Simulation summary

[r²SCAN on HSE06 geometries] corundum (Al₂O₃), defect pair of nitrogen incorporated on the oxygen sublattice and silicon incorporated on the aluminum sublattice (N_O–Si_Al), charge +1, spin 1/2, about C1 symmetry, nucleus: O with 4 Al at 1.85 to 2.02 Å, 2.69 Å from the atom with the most spin: electric quadrupole interaction constant eQV_zz/h of O-17 = 2.29 MHz, atomic spin population (Voronoi partitioning) = 0.035 electrons
[r²SCAN on HSE06 geometries] monoclinic HfO₂ [P2₁/c, #14], defect pair of zirconium incorporated on the hafnium sublattice and zirconium incorporated on the hafnium sublattice (Zr_Hf–Zr_Hf), charge -1, spin 1/2, about C1 symmetry, nucleus: O with 2 Hf at 2.00 to 2.10 Å and 1 Zr at 2.09 Å, 2.09 Å from the atom with the most spin: electric quadrupole interaction constant eQV_zz/h of O-17 = 0.81 MHz, atomic spin population (Voronoi partitioning) = 0.050 electrons